Calculations on the S(O)–B(Si) complex in alpha-quartz silica in P3221 (most favourable atomic arrangement for each defect charge) with DD-r²SCAN (remark: not checked against measurements) yield a transition level above valence band (0/-1) of 5.37 eV, a pressure coefficient of the transition level's height above the valence band (0/-1) of -41 meV/GPa and a pressure coefficient of the transition level's depth below the conduction band (0/-1) of 170 meV/GPa.

With ωB97M-V/C-PCM//B3LYP-D4, we obtain for the aqueous reaction H3PO4 + AlCl2(NH2)(H2O) → NH3 + P(O)(OH)2(OAlCl2(H2O)) (undissociated molecules at 1 mol/L in pure water, no explicit solvent) (remark: checked against only a few measurements) a Gibbs energy of reaction at 25 °C of 1.8 kJ/mol.

With rev-vdW-DF2 on r²SCAN+rVV10 geometries, we obtain for one Hf atom on suspended single-layer 1T-TiS2 with a closest-spaced pair of V_S, one per face (remark: the same calculation in r2SCAN+rVV10 missed its lab check; the empty opening is metastable; at its deepest site the atom has taken the place of one Ti, which it pushed off; a lower state that displaces an atom of the sheet isn't counted) a binding energy (at its deepest site, against the free atom, positive if bound) of 7.15 eV and an energy relative to an adatom on the pristine sheet (at its deepest site) of -0.48 eV.

With HSE, we obtain for a near-interface Ga vacancy, SiO2 on the polar faces of GaN (interface 1: Ga-polar GaN(0001) against SiO2, site 0.6 Å into GaN with 3 N and 1 O neighbours) (remark: one site in one model; includes a wider rearrangement of the stack; not converged with the cell's size; this method missed its lab check) a transition level above valence band of GaN (+3/+1) of 1.06 eV, a transition level below conduction band of GaN (+3/+1) of 2.15 eV, a transition level above valence band of amorphous SiO2 (+3/+1) of 2.10 eV and a transition level below conduction band of amorphous SiO2 (+3/+1) of 5.37 eV.

With PBEsol on HSE06 geometries, we obtain for the La(Zr)–La(Zr) complex in monoclinic zirconia (charge -1, spin 1/2, about C1 symmetry, nucleus: O with 3 Zr at 2.06 to 2.15 Å, 2.56 Å from the atom with the most spin) (remark: this charge is never the stable one) an isotropic ¹⁷O hyperfine coupling a of -9.75 MHz, an axial ¹⁷O hyperfine coupling b (A∥ = a + 2b) of -15.1 MHz and a net spin on the atom (in its Voronoi cell) of 0.097 electrons.

Calculations on the reaction Al(Cp)* → Al* + (Cp)* on Al-terminated NiAl(100) with rev-vdW-DF2 (remark: this method missed its lab check; an adsorbate's ring lies on the surface, and has nearly left its metal; the barrier may be far too high, as the path may not begin at the reactant's lowest pose) yield an activation barrier from the adsorbed reactant of 0.59 eV.

With r²SCAN+rVV10, we obtain for the reaction Hf* + 4 F* + 4 Si(CH3)3(OCH3)(g) → Hf vacancy + Hf(OCH3)4(g) + 4 SiF(CH3)3(g) at a top Hf atom (originally bonded to 6 F) on HfF4 surface with (-111) orientation (1.78 nm^2 surface supercell) (remark: this method missed its lab check on which materials etch) an overall reaction energy per atom removed of 2.66 eV.

With harmonic transition-state theory on optB88-vdW//rev-vdW-DF2, we obtain for the reaction HfCpCl3* → Hf(cyclo[CCHCHCHCH])Cl3* + H* on Si-terminated HfSi(210) (axes b < c < a) (remark: the same calculation in rev-vdW-DF2 missed its lab check on barriers; the barrier may be too low, as DFT didn't follow the whole path) a log10 of the forward rate constant in s⁻¹ (200 °C) of 4.8, a log10 of the forward rate constant in s⁻¹ (300 °C) of 6.3, a log10 of the forward rate constant in s⁻¹ (400 °C) of 7.3 and a log10 of the reaction probability per collision from the gas (300 °C) of 0.0.